DFT results

compound, space group, theory, V_zz at the Ir nucleus [×10²¹ V/m²], Ir quadrupolar asymmetry parameter η_Q, Ir quadrupolar coupling constant C_Q (absolute value) [MHz], maximum iridium nuclear quadrupole resonance (NQR) frequency [MHz]
cubic intermetallic CaMgIr4, No. 216, r2SCAN, -18.0, 0.00, 355, 177
rhombohedral intermetallic Sr2IrCu, No. 160, r2SCAN+rVV10, 14.7, 0.00, 291, 145